DFT results

With HISS, we obtain for interstitial Si near the interface of SiO2 on Si(001) (model 3) (0.2 Å into the amorphous SiO2 from interface 1, bonded to 2 O + 2 Si at charge +2, bonded to 1 O + 2 Si at charge 0) (remark: one site in one model; shallow levels aren't counted; the defect moves or rebonds away from this site; its depth differs with its charge) a stable charge with the Fermi level at the VBM of Si of 1 e and a stable charge with the Fermi level at the CBM of Si of 0.00 e.

Calculations on interstitial C near the interface of HfO2/SiO2 on Si(001) (model 2) (0.1 Å into the amorphous SiO2 from interface 3, the second interface of SiO2 with HfO2, bonded to 2 O + 1 Si at charge +2, bonded to 1 Hf + 1 O + 1 Si at charge -1) with TASK (remark: one site in one model; shallow levels aren't counted; includes a wider rearrangement of the stack) yield a stable charge with the Fermi level at the VBM of Si of 2 e and a stable charge with the Fermi level at the CBM of Si of -1 e.

With DFT-HSE06, we obtain for In_Si close to the HfO2–Si(001) interface (d = 3.0 Å into Si, interface 1: upper Si(001)/HfO2) (remark: one site in one model; shallow levels aren't counted) a stable charge with the Fermi level at the VBM of Si of 1 e and a stable charge with the Fermi level at the CBM of Si of -1 e.